First-principles data

According to r2SCAN, Sr₂RhAu₃Ge₄ (P4̄m2, tetragonal) has a mean atomic volume of 20.8 Å³ per atom.
At the r2SCAN+rVV10 shifted to the HSE06 gap level, Y₄OsCl₄ (C2/c, monoclinic) shows a refractive index n along [010] at λ = 589 nm of 3.20, a refractive index at 589 nm nearly normal to the bc plane of 3.27 and a RI at 589 nm (7° from the c axis) of 4.08.
At the r2SCAN level, ZrTaCu (P4/nmm) shows a CIELAB lightness L* of 79, a CIELAB red-green coordinate a* of -2, a b* (CIELAB color) of -1 and a C* (CIELAB color) of 2.
According to r2SCAN, ordered Hf₀.₅Zr₄.₅Sn (P4/mmm, tetragonal) has a 5d-projected local density of states at the Fermi level per eV per hafnium atom of 0.90, a 4d-projected local density of states at the Fermi level per eV per zirconium atom of 1.13, a 5s-projected local density of states at the Fermi level per eV per tin atom of 0.022 and a 5p-projected local density of states at the Fermi level per eV per tin atom of 0.29.